Crystal	Space group	System	Method	Remark	Result
β-gallium sesquioxide	-	Fe<sub>i</sub>, charge state +1, 3 unpaired electrons, free-carrier scattering neglected, directionally averaged	r2SCAN + T-matrix and Boltzmann transport	this method missed its lab check on dopants that give free carriers; the defect's scattering is probably a little low; leaves out scattering by the defect's spin or reorientation; rough, as an atom is too loosely held to be harmonic	threshold defect concentration (10% decrease in lattice thermal conductivity κ<sub>lat</sub>, 300 K) 2.6e+19 cm^-3; threshold defect concentration (50% decrease in lattice thermal conductivity κ<sub>lat</sub>, 300 K) 4.3e+20 cm^-3
β-trisilicon tetranitride	-	Ca<sub>Si</sub>, charge state -2, free-carrier scattering neglected, directionally averaged	HSE06 (partly with r2SCAN force constants) + T-matrix and Boltzmann transport	the same calculation in r2SCAN missed its lab check on dopants that give free carriers; the defect's scattering is probably a little low; this method makes the pure crystal's conductivity far too high; a defect's relative effect may be much too large	threshold defect concentration (10% decrease in lattice thermal conductivity κ<sub>lat</sub>, 300 K) 1.9e+18 cm^-3; threshold defect concentration (50% decrease in lattice thermal conductivity κ<sub>lat</sub>, 300 K) 2.6e+19 cm^-3
3C-carborundum	-	Nb<sub>Si</sub>, +1 charge state, excluding phonon scattering by free carriers	HSE06 (partly with r2SCAN force constants) + T-matrix and Boltzmann transport	the same calculation in r2SCAN missed its lab check on dopants that give free carriers; the defect's scattering is probably a little low; may not be converged in the phonon mesh; from a small supercell, whose images affect the defect strongly	threshold defect concentration (10% decrease in lattice thermal conductivity κ<sub>lat</sub>, 300 K) 2e+18 cm^-3; threshold defect concentration (50% decrease in lattice thermal conductivity κ<sub>lat</sub>, 300 K) 5.1e+19 cm^-3
zinc-blende GeSi	F-43m	Bi on Ge's site, ordered model, charge +1, no free-carrier scattering	r2SCAN + T-matrix and Boltzmann transport	this method missed its lab check on dopants that give free carriers; the real, disordered material conducts heat much less well	threshold defect concentration (10% decrease in lattice thermal conductivity κ<sub>lat</sub>, 300 K) 1e+18 cm^-3; threshold defect concentration (50% decrease in lattice thermal conductivity κ<sub>lat</sub>, 300 K) 3.2e+19 cm^-3
aluminium arsenide (AlAs)	-	Sb<sub>As</sub>, neutral charge state	PBEsol (partly with r2SCAN force constants) + T-matrix and Boltzmann transport	the same calculation in r2SCAN missed its lab check	threshold defect concentration (10% decrease in lattice thermal conductivity κ<sub>lat</sub>, 300 K) 1.1e+19 cm^-3; threshold defect concentration (50% decrease in lattice thermal conductivity κ<sub>lat</sub>, 300 K) 1.8e+20 cm^-3
indium monophosphide (InP)	-	Ge<sub>P</sub>, -1 charge state, excluding phonon scattering by free carriers	HSE06 (partly with r2SCAN force constants) + T-matrix and Boltzmann transport	the same calculation in r2SCAN missed its lab check on dopants that give free carriers; the defect's scattering is probably a little low	threshold defect concentration (10% decrease in lattice thermal conductivity κ<sub>lat</sub>, 300 K) 8.8e+18 cm^-3; threshold defect concentration (50% decrease in lattice thermal conductivity κ<sub>lat</sub>, 300 K) 1.7e+20 cm^-3
elemental silicon (Si)	-	Ir<sub>Si</sub>, uncharged, spin magnetic moment 1 μ<sub>B</sub>	HSE06 (partly with r2SCAN force constants) + T-matrix and Boltzmann transport	the same calculation in r2SCAN missed its lab check; leaves out scattering by the defect's spin or reorientation; rough, as its electronic state depends on the k-points	threshold defect concentration (10% decrease in lattice thermal conductivity κ<sub>lat</sub>, 300 K) 5.8e+17 cm^-3; threshold defect concentration (50% decrease in lattice thermal conductivity κ<sub>lat</sub>, 300 K) 1.9e+19 cm^-3
zinc monoxide (ZnO)	-	Si<sub>Zn</sub>, charge state +2, free-carrier scattering neglected, directionally averaged	HSE06 (partly with r2SCAN force constants) + T-matrix and Boltzmann transport	the same calculation in r2SCAN missed its lab check on dopants that give free carriers; the defect's scattering is probably a little low	threshold defect concentration (10% decrease in lattice thermal conductivity κ<sub>lat</sub>, 300 K) 2.1e+19 cm^-3; threshold defect concentration (50% decrease in lattice thermal conductivity κ<sub>lat</sub>, 300 K) 3.2e+20 cm^-3
alpha-beryllium monoxide	-	In<sub>Be</sub>, charge state -1, free-carrier scattering neglected, directionally averaged	HSE06 (partly with r2SCAN force constants) + T-matrix and Boltzmann transport	the same calculation in r2SCAN missed its lab check on dopants that give free carriers; the defect's scattering is probably a little low; from a small supercell, whose images affect the defect strongly	threshold defect concentration (10% decrease in lattice thermal conductivity κ<sub>lat</sub>, 300 K) 2.8e+18 cm^-3; threshold defect concentration (50% decrease in lattice thermal conductivity κ<sub>lat</sub>, 300 K) 3.4e+19 cm^-3
MgO	Fm-3m	interstitial H, charge -1, no free-carrier scattering	HSE06 (partly with r2SCAN force constants) + T-matrix and Boltzmann transport	the same calculation in r2SCAN missed its lab check on dopants that give free carriers; the defect's scattering is probably a little low	threshold defect concentration (10% decrease in lattice thermal conductivity κ<sub>lat</sub>, 300 K) 2.9e+19 cm^-3; threshold defect concentration (50% decrease in lattice thermal conductivity κ<sub>lat</sub>, 300 K) 4.2e+20 cm^-3
aluminium nitride (AlN)	-	Pt<sub>Al</sub>, charge q = 0, 2S = 3, direction-averaged	r2SCAN + T-matrix and Boltzmann transport	this method missed its lab check; leaves out scattering by the defect's spin or reorientation	threshold defect concentration (10% decrease in lattice thermal conductivity κ<sub>lat</sub>, 300 K) 2.1e+18 cm^-3; threshold defect concentration (50% decrease in lattice thermal conductivity κ<sub>lat</sub>, 300 K) 4.6e+19 cm^-3
aluminium antimonide (AlSb)	-	B<sub>Al</sub>, neutral charge state	r2SCAN + T-matrix and Boltzmann transport	this method missed its lab check	threshold defect concentration (10% decrease in lattice thermal conductivity κ<sub>lat</sub>, 300 K) 7.5e+18 cm^-3; threshold defect concentration (50% decrease in lattice thermal conductivity κ<sub>lat</sub>, 300 K) 1.5e+20 cm^-3
wurtzite GaN	P63mc	Be on Ga's site, charge -1, no free-carrier scattering, averaged over directions	HSE06 (partly with r2SCAN force constants) + T-matrix and Boltzmann transport	the same calculation in r2SCAN missed its lab check on dopants that give free carriers; the defect's scattering is probably a little low	threshold defect concentration (10% decrease in lattice thermal conductivity κ<sub>lat</sub>, 300 K) 1.7e+19 cm^-3; threshold defect concentration (50% decrease in lattice thermal conductivity κ<sub>lat</sub>, 300 K) 2.9e+20 cm^-3
gallium monoarsenide (GaAs)	-	Sr<sub>Ga</sub>, -1 charge state, Sr displaced from the lattice site on relaxation, without phonon–carrier scattering	r2SCAN + T-matrix and Boltzmann transport	this method missed its lab check on dopants that give free carriers; the defect's scattering is probably a little low; rough, as an atom is too loosely held to be harmonic	threshold defect concentration (10% decrease in lattice thermal conductivity κ<sub>lat</sub>, 300 K) 2.2e+18 cm^-3; threshold defect concentration (50% decrease in lattice thermal conductivity κ<sub>lat</sub>, 300 K) 4.9e+19 cm^-3
IGZO (ZnInGaO<sub>4</sub>)	R3m, no. 160	Zr<sub>Zn</sub>, ordered structure, charge state +2, phonon-carrier scattering neglected, directionally averaged	r2SCAN + T-matrix and Boltzmann transport	this method missed its lab check on dopants that give free carriers; the defect's scattering is probably a little low; the real, disordered material conducts heat much less well	threshold defect concentration (10% decrease in lattice thermal conductivity κ<sub>lat</sub>, 300 K) 8.2e+19 cm^-3
zinc-blende aluminum monophosphide	-	Na<sub>Al</sub>, -2 charge state, excluding phonon scattering by free carriers	r2SCAN + T-matrix and Boltzmann transport	this method missed its lab check on dopants that give free carriers; the defect's scattering is probably a little low	threshold defect concentration (10% decrease in lattice thermal conductivity κ<sub>lat</sub>, 300 K) 4.3e+18 cm^-3; threshold defect concentration (50% decrease in lattice thermal conductivity κ<sub>lat</sub>, 300 K) 7e+19 cm^-3
zinc-blende boron monophosphide	-	Si<sub>B</sub>, +1 charge state, excluding phonon scattering by free carriers	r2SCAN + T-matrix and Boltzmann transport	this method missed its lab check on dopants that give free carriers	threshold defect concentration (10% decrease in lattice thermal conductivity κ<sub>lat</sub>, 300 K) 1e+19 cm^-3; threshold defect concentration (50% decrease in lattice thermal conductivity κ<sub>lat</sub>, 300 K) 2.1e+20 cm^-3
germanium (Ge)	-	Se<sub>Ge</sub>, q = +1, 1 unpaired spin, without phonon-carrier scattering	r2SCAN + T-matrix and Boltzmann transport	this method missed its lab check on dopants that give free carriers; leaves out scattering by the defect's spin or reorientation; sensitive to a small gap between the defect's levels	threshold defect concentration (10% decrease in lattice thermal conductivity κ<sub>lat</sub>, 300 K) 1.1e+19 cm^-3; threshold defect concentration (50% decrease in lattice thermal conductivity κ<sub>lat</sub>, 300 K) 1.8e+20 cm^-3
diamond (carbon)	-	O<sub>C</sub>, +2 charge state, excluding phonon scattering by free carriers	PBEsol (partly with r2SCAN force constants) + T-matrix and Boltzmann transport	the same calculation in r2SCAN missed its lab check on dopants that give free carriers; from a small supercell, whose images affect the defect strongly	threshold defect concentration (10% decrease in lattice thermal conductivity κ<sub>lat</sub>, 300 K) 2.6e+18 cm^-3; threshold defect concentration (50% decrease in lattice thermal conductivity κ<sub>lat</sub>, 300 K) 4e+19 cm^-3
zinc-blende InAs	F-43m	Be on In's site, charge -1, no free-carrier scattering	r2SCAN + T-matrix and Boltzmann transport	this method missed its lab check on dopants that give free carriers; the defect's scattering is probably a little low; the host's gap nearly or wholly closes in this functional	threshold defect concentration (10% decrease in lattice thermal conductivity κ<sub>lat</sub>, 300 K) 2e+19 cm^-3; threshold defect concentration (50% decrease in lattice thermal conductivity κ<sub>lat</sub>, 300 K) 2.9e+20 cm^-3
rutile SnO2	P42/mnm	Sc on Sn's site, charge -1, no free-carrier scattering, averaged over directions	r2SCAN + T-matrix and Boltzmann transport	this method missed its lab check on dopants that give free carriers; the defect's scattering is probably a little low	threshold defect concentration (10% decrease in lattice thermal conductivity κ<sub>lat</sub>, 300 K) 9e+19 cm^-3
cubic boron nitride	-	P<sub>B</sub>, neutral charge state	HSE06 (partly with r2SCAN force constants) + T-matrix and Boltzmann transport	the same calculation in r2SCAN missed its lab check; from a small supercell, whose images affect the defect strongly	threshold defect concentration (10% decrease in lattice thermal conductivity κ<sub>lat</sub>, 300 K) 4.9e+18 cm^-3; threshold defect concentration (50% decrease in lattice thermal conductivity κ<sub>lat</sub>, 300 K) 7.3e+19 cm^-3
monoclinic hafnium(IV) oxide	P2<sub>1</sub>/c, no. 14	Sn<sub>Hf</sub>, charge state -2, free-carrier scattering neglected, directionally averaged	PBEsol (partly with r2SCAN force constants) + T-matrix and Boltzmann transport	the same calculation in r2SCAN missed its lab check on dopants that give free carriers; the defect's scattering is probably a little low; the host's anharmonic force constants fit less well than usual	threshold defect concentration (10% decrease in lattice thermal conductivity κ<sub>lat</sub>, 300 K) 5.4e+19 cm^-3; threshold defect concentration (50% decrease in lattice thermal conductivity κ<sub>lat</sub>, 300 K) 7.6e+20 cm^-3
gallium monophosphide (GaP)	-	Si<sub>i</sub>, +2 charge state, excluding phonon scattering by free carriers	r2SCAN + T-matrix and Boltzmann transport	this method missed its lab check on dopants that give free carriers; the defect's scattering is probably a little low	threshold defect concentration (10% decrease in lattice thermal conductivity κ<sub>lat</sub>, 300 K) 7.4e+18 cm^-3; threshold defect concentration (50% decrease in lattice thermal conductivity κ<sub>lat</sub>, 300 K) 1.2e+20 cm^-3